Calculated properties

unpassivated clean GaSb(110) surface, reaction Ga(CH3)3(g) → Ga(CH3)2* + CH3* (dissociative adsorption; Ga(CH3)2 goes to the Sb atom and CH3 to the Ga atom) at two bonded surface atoms (bare Ga and bare Sb), lateral cell area of 1.58 nm² by r²SCAN+rVV10 → d(Ga–Sb) at the TS (bond formed) 2.70 Å, d(C–Ga) at the TS (bond formed) 2.08 Å, TS bond length of the Ga–C bond that is cleaved 2.46 Å, lower limit of the transition-state imaginary frequency 28 1/cm
a free-standing (011) film of 8 cation layers cut from polar orthorhombic (Pca21) HfO2, polar axis c, with 1 × (F⁻ added on the positive face and H⁺ added on the negative face) per 37 Å² cell by PBEsol on r²SCAN+rVV10 geometries (remark: not checked against measurements; the bare film is only metastable) → energy of reaction of the pristine film with HF, per charge pair formed on its faces (negative if exothermic) -3.368 eV
amorphous Ga-Zn oxide (Ga:Zn = 1:2), O atom (bonded to 1 Ga and 3 Zn; 3.34 Å from the defect) at an O vacancy holding two H (charge 0; as two H on metals; the missing O was bonded to 4 Zn; nearest metals Zn at 1.6 Å, Zn at 1.8 Å, Zn at 2.3 Å, Zn at 2.6 Å and Zn at 3.4 Å) by r²SCAN (remark: not checked against measurements; a learned potential made the glass; with the core hole its sign may differ) → O 1s XPS binding energy shift (initial-state approximation) referenced to the mean of all O sites in the defect-free film 0.04 eV, initial-state contribution to the O 1s binding energy shift, referenced to the same atom with no defect present -0.06 eV
ordered Hf$_{0.5}$Zr$_{0.5}$O$_2$ [No. 4], Ag interstitial, ordered alloy, chemical potentials referenced to the elemental phases by HSE06 (remark: a lower state may be missing; the guest may have taken a host atom's site; not checked against measurements) → E$_f$(q = -1, E$_F$ = E$_{VBM}$) 11.61 eV
silicon-rich hydrogenated amorphous silicon nitride (SiN:H) with 13% H (modelled as Si52N56H16), reaction Si-H + NH3 → Si-NH2 + H2 of one molecule with one Si-H bond, at one 1.49 Å bond picked as typical, with the attacked Si bonded to 1 H, 2 N and 1 Si, and the leaving H to 1 Si, with the molecule beside it, before it reacts by r²SCAN+rVV10 (remark: the glass is a bond-switching model) → Bader charge on Si at the site of attack 2.52 e, Bader charge of the leaving hydrogen -0.67 e, AIM charge on the nitrogen atom from the reactant molecule -1.38 e, transferred-H Bader charge 0.45 e
amorphous-phase In$_2$O$_3$, O atom (neighbours In at 2.08 Å (which has 5 O), In at 2.13 Å (5 O), In at 2.15 Å (6 O), In at 2.46 Å (6 O); 3.92 Å from the defect) at interstitial H (charge -1; as H on metal; nearest metals In at 2.1 Å, In at 2.2 Å, In at 2.4 Å, In at 2.5 Å and In at 3.2 Å) by LAK ΔSCF on r²SCAN geometries (remark: not checked against measurements; a learned potential made the glass; usually not the lowest form at this charge; includes a lasting rearrangement of the glass; without the cell's charged background, about 0.2 eV higher per unit of positive charge) → ΔBE(O 1s) relative to the O mean in the defect-free film -0.23 eV
the gas-phase dissociative electron attachment e⁻ + Si(CH2SiMe3)F3 → SiF3 + CH2SiMe3⁻ by CCSD(T)//ωB97X-D3(BJ) (remark: not checked against measurements) → reaction threshold energy from thermochemistry at 0 K 3.52 eV
P63mc phase of ZnO incorporating 1.2×10²¹ Pb atoms per cm³ in place of 2.78% of its Zn atoms, neutral dopants arranged periodically, fixed undoped r2SCAN cell, without spin-orbit interaction by TASK on r²SCAN geometries (remark: not checked against measurements; the conduction band edge is ill-defined) → doping-induced energy shift of the bottom level of the split CB edge manifold -1.687 eV, unfolded spectral weight of the lowest component of the split conduction band minimum 25 %, change in energy on doping of the second-lowest level arising from the conduction band edge splitting 0.421 eV, spectral weight carried by the second-lowest level arising from the conduction-band-edge splitting 72 %
SiHCl$_3$* dissociation to SiHCl$_2$* + Cl* on the (111) face of Si-terminated NiSi$_2$ carrying 1.7 PF$_3$ per nm², lateral cell area: 1.15 nm² by r²SCAN+rVV10//rev-vdW-DF2 (remark: the same calculation in rev-vdW-DF2 missed its lab check on clean surfaces' barriers; an adsorbed state may be short-lived; DFT didn't follow the whole path) → E$_{TS}$ − E(separately adsorbed products) 1.77 eV
slab model of the tetragonal ZrO$_2$ (101) surface (P42/nmc, free-standing, 6 cation layers), hkl for a 3.6 × 3.6 × 5.2 Å cell, bare, 2 × (Zr → Dy) and 1 V_O per 45 Å² cell, dopants mid-slab by one-shot HSE06 on r²SCAN+rVV10 orbitals and geometries (remark: not checked against measurements; the doped film is only metastable; the k-mesh can miss a band edge; 4f levels left out) → ionization energy of the surface with the higher vacuum level 7.88 eV, ionisation energy I measured to the lower of the slab's two vacuum levels 7.84 eV, higher-vacuum-level-side electron affinity 2.40 eV, E$_{EA}$ on the low-vacuum-level side of the slab 2.36 eV, calculated energy band gap (counting any surface states) 5.48 eV
near-interface N–H complex (N on the Ge site) in GeO$_2$/Ge(001), Ge side of interface 1, d = 4.0 Å by TASK (remark: one site in one model; a metastable level in HSE06; the same calculation in HSE06 missed its lab check) → ε(0/-1) − E$_{VBM}$, Ge 0.56 eV, ε(-1/-2) − E$_{VBM}$, Ge 0.19 eV
a Ga vacancy with added 3 H near the interface of amorphous Al2O3 on amorphous InGaZnO4, 2.2 Å into the amorphous InGaZnO4 from interface 1 by HISS (remark: one site in one model; a metastable level in HSE06; the passivant doesn't stay bonded at the defect; the defect moves or rebonds away from this site; includes a wider rearrangement of the stack; its depth differs with its charge; the same calculation in HSE06 missed its lab check) → +1/0 trap level above the valence band edge of amorphous InGaZnO$_4$ 1.18 eV
Ti segregated to the coincidence interface between Rh(111) and N-terminated wurtzite AlN(000$\bar{1}$), area per solute 0.75 nm², supercell with 4:3 surface cells, rotation angle 30°, in-plane strains in AlN of -0.1% and -0.1% by RPBE (remark: the same calculation in r2SCAN missed its lab check; an idealized interface, with no sites tried inside the AlN) → change in Griffith work of interfacial separation per solute atom (Rice-Wang, negative if embrittling), solute on the rhodium fracture surface 0.48 eV
a-In-Zn-O (cation ratio In:Zn = 2:1), O atom (of a hydroxyl; neighbours Zn at 1.98 Å (which has 4 O), In at 2.21 Å (3 O); H at 0.980 Å; 0.98 Å from the defect) at interstitial H (charge -1; as a hydroxyl; nearest metals Zn at 2.4 Å, In at 2.5 Å, Zn at 2.6 Å, In at 2.8 Å and In at 3.1 Å) by LAK ΔSCF on r²SCAN geometries (remark: a learned potential made the glass; metals trap two of the electrons, and in HSE06 such forms are almost never as stable as charge +1; includes a lasting rearrangement of the glass; without the cell's charged background, about 0.2 eV higher per unit of positive charge) → ΔBE(O 1s) relative to the O mean in the defect-free film 1.13 eV
amorphous In-Ga-Zn oxide (In:Ga:Zn = 3:1:2), Ga atom (with a share of the trapped electrons; neighbours O at 1.90, 1.91 and 1.92 Å; nearest metal In at 2.63 Å; 1.53 Å from the defect) at an O vacancy with one H 2.8 Å away (charge -1; as H on metal; the missing O was bonded to 1 In, 1 Ga and 2 Zn; the metals nearest to the vacant site are Ga at 1.5 Å, In at 1.8 Å, Zn at 2.7 Å, Zn at 2.9 Å and Zn at 3.0 Å) by HSE06 on r²SCAN geometries (remark: such values missed their lab check; a learned potential made the glass; it may ionize in a larger cell; metals trap two of the electrons, and in HSE06 such forms are almost never as stable as charge +1) → NQCC C_Q for Ga-71 -23.2 MHz, quadrupolar asymmetry 0.57
a shorted capacitor of polar (Pca21) HfO2 (001) between RuAl(110) electrodes, 8 cation planes thick, CsCl-type RuAl strained to fit the film, abrupt single-domain model, polarization counted from cubic fluorite, polarized from bottom to top, with one O moved from the film's outermost layer into the electrode at the bottom interface, one per 79 Å², neutral cell by r²SCAN+rVV10 (remark: this method missed its lab check) → O transfer energy from the film into the electrode 2.23 eV
an extra F atom in amorphous Ti35Si22N43, in one cell, at the most stable site, with nearby atoms Si 1.70, Ti 2.28, Ti 2.61, Ti 2.67 Å away by r²SCAN (remark: a most stable site has a host atom moved to another place, and a lower one may have been missed; a learned potential made the glass) → lowest of the three normal-mode frequencies of fluorine in a rigid host 222 1/cm, intermediate of the three vibrational eigenfrequencies of the F atom in a static host 289 1/cm, highest of the three normal-mode frequencies of fluorine in a rigid host 535 1/cm
scission of the Sn-O linkage in Sn(OH)$_3$-OZn(OH)(H$_2$O)$_2$, a cluster model for an oxide containing In, Ga, Zn or Sn such as IGZO or ITO, by HF in water, with 3 extra explicit water molecules and 1 M etchant, route where the new group first attaches to the metal by LC-ωPBE-D3(BJ)/SMD//B3LYP-D4 (remark: this method missed its lab check; the metal has fewer neighbors than in many solids, so may react far more easily than its film; the metal may hold too few waters; ωB97M-V's barriers on metals are below measured ones; forms with a further bridge, which can be much lower, were left out) → Gibbs energy of activation at 25 °C taken as the largest increase from the reactants or any preceding minimum 63.1 kJ/mol, base-10 logarithm of the per-bond Eyring rate in s⁻¹ at 25 °C and an etchant concentration of 1 mol L⁻¹ 1.7
CHCCCHCHCC adsorbed on the Rh(100) surface by rev-vdW-DF2 (remark: this method missed its lab check) → formation energy ΔE$_f$ with respect to gaseous CH$_4$ and H$_2$ 6.95 eV
the reaction SiCl2F2* → SiClF2* + Cl* on Co/Si-terminated CoSi2(110) by harmonic transition-state theory on RPBE//rev-vdW-DF2 (remark: the reactant is unbound in this method, so this means little) → log10 k$_f$(200 °C) in s⁻¹ 2.4, log10 k$_f$(300 °C) in s⁻¹ 4.1, log10 k$_f$(400 °C) in s⁻¹ 5.2
gas-phase formation of InH$_3$ and SiH$_3$CH$_3$ from InH$_2$(CH$_3$) and SiH$_4$ via ligand exchange by PBE0-D3(BJ)//ωB97X-D3(BJ) (remark: not checked against measurements) → 298 K reaction enthalpy -21.8 kJ/mol
amorphous In-Ga-Zn oxide (In:Ga:Zn = 1:1:4), Zn atom (bonded to 4 O at 1.91 to 2.09 Å) (the higher in coupling of 2 such), defect-free, quenched sample 6 by HSE06 on r²SCAN geometries (remark: such values missed their lab check; a learned potential made the glass) → electric quadrupole interaction constant C_Q(⁶⁷Zn) 23.5 MHz
extra gold atom in organosilicate glass (SiCOH) in which every Si bears one methyl group, net charge -1, Fermi energy at midgap, cell average over ground-state sites by HSE06 on r²SCAN geometries (remark: not checked against measurements; the glass is a bond-switching model) → solution energy relative to a free gold atom 0.45 eV
W [Im-3m], ordered alloy with Re on 1 of 16 W sites, neutral W15Re cell of symmetry Pm-3m, in tension along [100], other stresses relaxed by r²SCAN → σ$_{true}$ at 13.6% tensile strain 31.0 GPa, σ$_{true}$ at 15% tensile strain 30.7 GPa, σ$_{true}$ at 17.5% tensile strain 29.2 GPa